Computed values

1. BaLa2O4 (barium lanthanum oxide) (Fd-3m): r2SCAN + spin-orbit coupling E_g (r2SCAN+SOC) 3.92 eV
2. C14H14Cl2N2OZn (P-1): r2SCAN+rVV10 average Bader volume of N 13.5 Å3, average Bader volume of H 6.3 Å3, average Bader volume of Zn 12.2 Å3, average Bader volume of C 10.0 Å3, average Bader volume of O 14.6 Å3, average Bader volume of Cl 33.6 Å3
3. Hf2ZrSi2 (hafnium zirconium silicide) (P4/mbm): DFT (r2SCAN) partial DOS of Hf 5d states at E_F per eV and Hf atom 0.81, partial DOS of Zr 4d states at E_F per eV and Zr atom 1.12, partial DOS of Si 3p states at E_F per eV and Si atom 0.16
4. Pd5ZnSi (palladium zinc silicide) (P4/mmm): DFT (r2SCAN) imaginary part of the interband dielectric function at 3 eV 11, imaginary part of the interband dielectric function at 5 eV 4.8